Calculated properties

| Compound | Symmetry | Case | Functional | Remark | Result |
|---|---|---|---|---|---|
| cubic O3Y2 | - | defect pair of a N atom occupying an O lattice site and a N atom occupying an O lattice site (N(O)–N(O)), charge +2, spin 1, about C2 symmetry, nucleus: O with 4 Y at 2.28 to 2.32 Å, 2.92 Å from the atom with the most spin, mean of 2 alike | r2SCAN on HSE06 geometries | in a test radical the isotropic part was over 25% off the all-electron value | isotropic ¹⁷O hyperfine coupling a -2.63 MHz; axial ¹⁷O hyperfine coupling b (A∥ = a + 2b) -1.58 MHz |
| As vacancy near the interface of Al2O3 on As-terminated GaAs(001) | - | 3.6 Å into the GaAs from interface 1, the upper As-terminated (001) face of GaAs against Al2O3, at a site bonded to 4 Ga | HISS | one site in one model; shallow levels aren't counted; includes a wider rearrangement of the stack; the defect moves or rebonds away from this site | stable charge with the Fermi level at the VBM of GaAs 3 e; stable charge with the Fermi level at the CBM of GaAs -3 e |
| CH2CH(CH2)O* on Rh(100) | - | - | optB88-vdW//rev-vdW-DF2 | the same calculation in rev-vdW-DF2 missed its lab check | formation energy (against CH4(g), H2O(g) and H2(g)) 2.31 eV |
| sellaite (F2Mg) | - | interstitial Ru atom (Ru(i)) | HSE | a lower state may be missing; less sure for a partly filled d or f shell; the host's gap may be too narrow; this method missed its lab check | transition level above valence band (0/-1) 8.41 eV; transition level below conduction band (0/-1) 1.06 eV; transition level above valence band (-1/-2) 8.90 eV; transition level below conduction band (-1/-2) 0.57 eV |
| elementary step Al(CH3)3I* → Al(CH3)2I* + CH3* over Al/Cu-terminated η2-CuAl(001) with lattice axes ordered b < c < a | - | - | rev-vdW-DF2 | this method missed its lab check | activation barrier from the adsorbed reactant 0.36 eV |
| ordered Hf0.5Zr0.5O2 | Pc | defect pair of a C atom occupying an O lattice site and a N atom occupying an O lattice site (C(O)–N(O)), polar orthorhombic phase, Hf and Zr in alternate (001) planes, charge 0, spin 1/2, on the O site with 2 Hf and 2 Zr at a mean 2.19 Å and the O site with 2 Hf and 2 Zr at a mean 2.19 Å, about C1 symmetry, nucleus: O with 2 Zr at 2.03 to 2.18 Å and 1 Hf at 2.10 Å, 2.73 Å from the atom with the most spin | HSE | - | net p spin on the atom (in its PAW sphere) 0.017 electrons |
| wurtzite AlN | P63mc | Au on Al's site, charge +1, spin 3/2, about C3v symmetry, nucleus: N with 3 Al at 1.89 to 1.91 Å and 1 Au at 2.11 Å, 2.11 Å from the atom with the most spin, mean of 3 alike | r2SCAN on HSE06 geometries | in a test radical the isotropic part was over 25% off the all-electron value | isotropic ¹⁴N hyperfine coupling a 10.0 MHz; axial ¹⁴N hyperfine coupling b (A∥ = a + 2b) 5.76 MHz |
| otherwise clean Si0.75Ge0.25(001)-2×1 | - | band of the Si-H stretch of SiH bonded to three Si (one mode per cell) at the reacting site before the step H* + H* → H2(g) (at the two atoms of one dimer (Si-H and Si-H)), slab model with a cell area of 2.4 nm² | GGA-PBEsol | not checked against measurements; rough, from few k-points | infrared intensity (per cell, summed over both in-plane directions) 15 km/mol |
| isolated Mg atom dissolved in a-SiOₓ of composition x = 1.75 | - | averaged over cells with only the lowest-energy site of each counted | HSE06 on r2SCAN geometries | not checked against measurements; the glass is a bond-switching model | transition level above valence band (+2/0) 2.76 eV |
| OH-terminated amorphous SiO2 (4.1 OH nm⁻²) | - | reaction O-H* + O-Mg(EtCp)* → (O)2Mg* + EtCpH (later ligand exchange; following O-H* + Mg(EtCp)2 → O-Mg(EtCp)* + EtCpH; the grafted Mg is bonded to one O and one OH of the surface), computational cell spanning 1.45 nm^2 | transition-state theory on r2SCAN+rVV10 | this method missed its lab check on barriers; one patch of a glass that a learned potential made; the products lie above the transition state | log10 of the rate constant of crossing the barrier in s⁻¹ (from the start of the path, 100 °C) 6.2; log10 of the rate constant of crossing the barrier in s⁻¹ (from the start of the path, 200 °C) 7.6; log10 of the rate constant of crossing the barrier in s⁻¹ (from the start of the path, 300 °C) 8.5; log10 of the rate constant of crossing the barrier in s⁻¹ (from the start of the path, 400 °C) 9.1 |
| gaseous Zr(OMe)3 | - | name: trimethoxozirconium | binary-encounter-Bethe (BEB) theory on G0W0 levels//ωB97X-D3(BJ) | not checked against measurements | peak total electron-impact ionization cross section 20.3 Å²; electron energy at the peak of the ionization cross section 78 eV |
| amorphous indium gallium zinc oxide with an atomic ratio of In:Ga:Zn = 4:1:1 | - | O atom (neighbours Ga at 1.90 Å (which has 5 O), Zn at 2.05 Å (4 O), Zn at 2.06 Å (4 O), In at 2.16 Å (7 O)), defect-free, melt-quenched sample 6, broadened by 1 eV, energy scale aligned to the experimental peak of ZnO | r2SCAN with half a core hole | such values missed their lab check; a learned potential made the glass | onset of the O K-edge absorption (where the cross-section reaches 0.25 Mb) 532.06 eV; centroid of the O K-edge absorption (over 528 to 548 eV) 538.94 eV; peak energy of the O K-edge absorption (1st of 5 peaks) 533.7 eV; peak energy of the O K-edge absorption (2nd of 5 peaks) 536.1 eV; peak energy of the O K-edge absorption (3rd of 5 peaks) 539.2 eV; peak energy of the O K-edge absorption (4th of 5 peaks) 541.4 eV |
| amorphous GaZnO_x (Ga/Zn = 1/5) | - | Zn atom (bonded to 4 O; 3.94 Å from the defect) at an O vacancy with one H 2.8 Å away (charge -1; as H on metal; the missing O was bonded to 1 Ga and 2 Zn; the metals nearest to the vacant site are Zn at 1.5 Å, Ga at 1.6 Å, Zn at 1.9 Å, Zn at 3.2 Å and Zn at 3.5 Å) | r²SCAN | such values missed their lab check; a learned potential made the glass; metals trap two of the electrons, and in HSE06 such forms are almost never as stable as charge +1; the sign means little, as η is near 1 | quadrupole coupling C_Q of ⁶⁷Zn 21.0 MHz; field-gradient asymmetry η 0.93 |
| alpha-N4Si3 | - | Gd atom occupying a Si lattice site (Gd(Si)), 6c Wyckoff site, 4-fold coordinated by nitrogen at 1.74 Å on average, optimal growth conditions for incorporation, gadolinium and silicon chemical potentials of -3.14 and -1.6 eV relative to the pure elements | r2SCAN with HSE06 band edges | not converged with the cell's size; an unsure finite-size correction; the guest's 4f shell is frozen; not checked against measurements | formation energy with Fermi level at valence band top (charge -3) 18.24 eV; formation energy with Fermi level at valence band top (charge -4) 24.90 eV; formation energy with Fermi level at valence band top (charge -5) 30.59 eV |
| HfB2 | P6/mmm | Mg migration by the vacancy mechanism, on Hf's site, paired with a vacancy of Hf | r²SCAN | - | Bader charge of Mg (at the transition state) 1.65 e; magnetic moment of Mg (at the transition state) 0 μB; relaxation volume (at the transition state) 2.0 Å³; shortest Mg-B distance (at the transition state) 2.34 Å; shortest Mg-Hf distance (at the transition state) 2.64 Å |
| hydroxylated monoclinic ZrO2(-111), with 4.5 bridging OH per nm² | - | reaction O-H* + Ti(OiPr)4 → O-Ti(OiPr)3* + iPrOH (first ligand exchange), 1.33 nm² cell | rev-vdW-DF2//r2SCAN+rVV10 | not checked against measurements | reaction energy (from the separated reactants to the separated products) -2.36 eV; reaction energy (from the separated reactants to the separated products, at the best site found) -2.44 eV; reaction energy (from the separated reactants to the adsorbed products, before desorption) -2.18 eV; desorption energy of the gaseous product -0.18 eV |
| HfSiO4 | I41/amd | Si on Hf's site next to a vacancy of O, in its lowest form at each charge | HSE | not checked against measurements | lowest principal value of the elastic dipole (positive if it expands the crystal) (charge 0) -22.5 eV; middle principal value of the elastic dipole (positive if it expands the crystal) (charge 0) -10.4 eV; highest principal value of the elastic dipole (positive if it expands the crystal) (charge 0) 1.3 eV |
| amorphous In-Ga-Zn oxide (In:Ga:Zn = 2:1:3) | - | O atom (neighbours Ga at 1.87 Å (which has 5 O), Zn at 1.95 Å (4 O), In at 2.03 Å (5 O); 2.87 Å from the defect) at interstitial H (charge -1; as H on metal; nearest metals Zn at 1.5 Å, Zn at 1.8 Å, Zn at 1.9 Å, Zn at 2.9 Å and Zn at 3.4 Å) | HSE06 ΔSCF on r2SCAN geometries | not checked against measurements; a learned potential made the glass; usually not the lowest form at this charge; includes a lasting rearrangement of the glass; without the cell's charged background, about 0.2 eV higher per unit of positive charge | core-level O 1s binding-energy shift (relative to its element's mean in the defect-free film) -0.48 eV |
| amorphous indium gallium zinc oxide with an atomic ratio of In:Ga:Zn = 3:1:1 | - | O atom (bonded to 3 In at 2.06 to 2.14 Å), undefected host, quenched structure no. 6 | r²SCAN | such values missed their lab check; a learned potential made the glass; the sign means little, as η is near 1 | quadrupole coupling C_Q of ¹⁷O 3.72 MHz; field-gradient asymmetry η 0.98 |
| HCOO adsorbed on Ir(111) precovered with 1.2 (EtCp) per nm² | - | 1.61 nm² cell | rev-vdW-DF2 | this method missed its lab check on clean surfaces | formation energy (against H2O(g), CH4(g) and H2(g)) 1.05 eV |
| amorphous InGaZnO4 with 6.9 OH per nm² | - | band of the O-H stretch of hydrogen-bonded OH bonded to Al and In (one mode per cell) at the reacting site after the step O-AlCl2* + H2O → O-AlCl(OH)* + HCl (earlier: AlCl3 monomer binds at O-H and loses Cl as HCl), 1.2 nm² cell | r2SCAN+rVV10 | not checked against measurements; one small patch, and a learned potential made the glass; noisy force constants; the product may have lower forms | infrared intensity (per cell, field normal to the surface) 110 km/mol |
| perovskite-type BaTiO3 with 2 In on the Ti sublattice and 1 vacancy on the O sublattice per 8 formula units | - | most favorable arrangement found, cell and ions relaxed, space group P1, referred to pseudo-cubic axes a ≤ b ≤ c | r2SCAN+rVV10 | not checked against measurements | lattice constant a 4.058 Å; lattice constant b 4.058 Å; lattice constant c 4.076 Å; volume per formula unit 67.11 Å³; mean bond angle at the anions that join octahedra 171.8 degrees; largest deviation of a cell angle from 90° 0.2 degrees |
| Mo | Im-3m | Mg-N pair (Mg on Mo's site and interstitial N), 108-site supercell, 2.25 Å apart, sharing 4 host neighbours, N beside 5 Mo | r²SCAN | - | change in the relaxation volume on pairing 0.2 Å³; largest displacement of a host atom 0.35 Å; Bader charge of Mg 1.53 e; shortest Mg-Mo distance 2.80 Å; displacement of Mg off the lattice site 0.06 Å; Bader charge of N -1.56 e |
| Ge(100)-(2×1), with one H on each dimer atom | - | etch step (*Ge)2(*GeH)GeH + Br(g) → (*Ge)2(*GeH)Ge• + HBr(g) (Br• taking H), 1.28 nm² cell | HSE06-D3(BJ)//r2SCAN+rVV10 with a ωB97M-V cluster correction | not checked against measurements; the path is probably at a poor site | desorption energy of the gaseous product 0.22 eV |
| O4SiZr | I41/amd | defect pair of a F atom occupying an O lattice site and a La atom occupying a Zr lattice site (F(O)–La(Zr)), charge +1, spin 1/2, about C1 symmetry, nucleus: O with 1 Si at 1.60 Å, 1 Zr at 2.14 Å and 1 La at 2.45 Å, 2.43 Å from the atom with the most spin | HSE | the defect's images may have set the spin's place | principal ¹⁷O hyperfine value (smallest in size) 9.33 MHz; principal ¹⁷O hyperfine value (middle in size) 9.52 MHz; principal ¹⁷O hyperfine value (largest in size) -33.5 MHz; core-polarization part of the isotropic ¹⁷O hyperfine coupling 12.0 MHz |
| amorphous GaZnO_x (Ga/Zn = 2/1) | - | O atom (neighbours Ga at 1.82 Å (which has 4 O), Ga at 1.87 Å (5 O), Ga at 1.92 Å (4 O)), defect-free, melt-quenched sample 3, broadened by 1 eV, energy scale aligned to the experimental peak of ZnO | r2SCAN with a full core hole | not checked against measurements; a learned potential made the glass | peak cross-section of the O K-edge absorption (1st of 2 peaks) 1.05 Mb; peak cross-section of the O K-edge absorption (2nd of 2 peaks) 1.27 Mb |
| reaction Co(iPr-dad)2(g) + Al(CH3CH(CH2)CH3)3(g) → CoAl(s) + 3 CH3C(CH2)CH3(g) + 4 CH3CCH(g) + 4 HCN(g) + 15/2 H2(g) | - | iPr-dad: 1,4-diisopropyl-1,4-diazabutadiene | ωB97M(2) with measured sublimation enthalpies and rev-vdW-DF2's formation energy of the solid | the same calculation in ωB97M-V missed its lab check | reaction enthalpy at 298 K 14.52 eV |
| perovskite-phase KTaO3 with Na occupying 1 of the K sites in 8 formula units | - | stress-free, space group Pm-3m, pseudocubic axes a ≤ b ≤ c, single domain at 0 K and fixed strain | DFT-LDA | the same calculation in r2SCAN+rVV10 missed its lab check; the soft mode is very sensitive to the pseudopotentials | mean static permittivity 203; static permittivity along a 203; static permittivity along b 203; static permittivity along c 203 |
| wurtzite GaN | - | defect pair of a B atom occupying a Ga lattice site and a missing Ga atom (B(Ga)–V(Ga)), most stable configuration of each charge state | HSE | not checked against measurements | change in formation energy at a hydrostatic volume change of -1.5% (charge -1, Fermi level at the valence band top) -196 meV; change in formation energy at a hydrostatic volume change of +1.5% (charge -1, Fermi level at the valence band top) 170 meV; change in formation energy at -2% biaxial strain in the (001) plane (charge -1, Fermi level at the valence band top) -510 meV; change in formation energy at +2% biaxial strain in the (001) plane (charge -1, Fermi level at the valence band top) 176 meV; change in formation energy at -1% strain under uniaxial stress along [100] in the most favourable orientation (charge -1, Fermi level at the valence band top) -140 meV; change in formation energy at +1% strain under uniaxial stress along [100] in the most favourable orientation (charge -1, Fermi level at the valence band top) -16 meV |
| decomposition of surface-bound CH3CH2OH to surface-bound CH3CH2O and H on Ru(0001) with 2.9 coadsorbed PF3 per nm² | - | periodic surface cell of 1.02 square nanometres | harmonic transition-state theory on optB88-vdW//rev-vdW-DF2 | the same calculation in rev-vdW-DF2 missed its lab check on clean surfaces' barriers; any barrier to entering the layer is left out | log10 of the reaction probability per collision from the gas (300 °C, if the layer doesn't block it) -0.3 |
| initially bare NbN(100), after adsorbing 15.5 H per nm² | - | 0.78 nm² cell | r2SCAN+rVV10 | a rebuilt layer, which a real surface needn't reach; from a provisional projection | mean H-N ICOHP (added H bonded to 1 N) -8.85 eV; mean H-N bond order ICOBI (added H bonded to 1 N) 0.85 |
| amorphous InGaO_x (In/Ga = 1/5) | - | H atom (neighbours Ga at 1.58 Å (which has 4 O); nearest O at 2.46 and 2.54 Å) at an O vacancy holding one H (charge 0; as H on metal; the missing O was bonded to 3 Ga; nearest metals Ga at 1.8 Å, Ga at 2.1 Å, Ga at 2.1 Å, In at 3.2 Å and Ga at 3.4 Å) | r²SCAN | a learned potential made the glass; it may ionize in a larger cell; this form is never the stable one in HSE06 | net s spin on the atom (in its PAW sphere) 0.019 electrons |